DFT results

formula & system & functional & remark & result \\
\hline
hydroxylated monoclinic HfO2(-111), with 2.3 terminal OH and 2.3 bridging OH per nm² & reaction [C6H6N]* + HfCl4 → Cl* + [C6H6N]HfCl3 at a full inhibitor layer of aniline (bound by aniline + OH* → C6H6N* + H2O; 4.6 per nm²), 1.31 nm² cell & optB88-vdW//r2SCAN+rVV10 & not checked against measurements & reaction energy (from the separated reactants to the adsorbed products) -0.43 eV; reaction energy (from the separated reactants to the separated products) 0.49 eV \\
clean (100) surface of TiN & reaction Ru(chd)(CO)3 → C9H7O3Ru* + H* (by C-H scission, on the surface's metal atoms; Ru(chd)(CO)3 = tricarbonyl(1,3-cyclohexadiene)ruthenium) at a full inhibitor layer of aniline (bound by aniline → C6H6N* + ½ H2; 4.5 per nm²), less one molecule per cell,, surface cell area 1.78 nm², p = 10 Pa & transition-state theory on optB88-vdW//r2SCAN+rVV10 & not checked against measurements; from a constrained structure, not a true saddle; with estimated vibrations & log10 of the rate constant of the reaction from the adsorbed state in s⁻¹ (250 °C) -8.6 \\